First-principles data

| crystal | case | method | remark | overall permeation barrier along the optimal minimum-energy path (MEP) through the glass, referenced to the isolated gas species (5-cell median) [eV] | migration barrier from the lowest-energy site to the highest saddle point on the most favorable path through the glass, median across 5 simulation cells [eV] |
|---|---|---|---|---|---|
| hydrogenated amorphous silicon (a-Si:H) containing 10% hydrogen (H12Si108 supercell) | one HF molecule | PBE0-D3(BJ) on r2SCAN+rVV10 geometries | not checked against measurements; a learned potential made the glass; for the intact gas, which may also react with the glass; in some cells a lower path may be missing, or another electronic state may be lower, or one of the path's saddles is unconfirmed, so the barrier may be too low | 2.51 | 2.83 |